[r²SCAN] interstitial O near the interface of SiO2 on 4H-SiC(11-20), 1.4 Å into the 4H-SiC from interface 1, bonded to 2 Si at charge +2, bonded to 3 Si at charge -2 (remark: one site in one model; one charge is only metastable; includes a wider rearrangement of the stack; the defect moves or rebonds away from this site; the same calculation in HSE06 missed its lab check): thermodynamic transition level ε(0/-1) relative to the 4H-SiC valence band maximum = 3.20 eV, thermodynamic transition level ε(0/-2) relative to the 4H-SiC valence band maximum = 3.08 eV, thermodynamic transition level ε(-1/-2) relative to the 4H-SiC valence band maximum = 2.96 eV
[HISS] interstitial H near the interface of Al2O3 on 4H-SiC(0001), 0.2 Å into the amorphous Al2O3 from interface 2, the C face, (000-1), of 4H-SiC against Al2O3, bonded to 1 C at charge +1, bonded to 1 C at charge -1 (remark: one site in one model; includes a wider rearrangement of the stack; not converged with the cell's size; the same calculation in HSE06 missed its lab check): thermodynamic transition level ε(+1/-1) relative to the 4H-SiC valence band maximum = 0.95 eV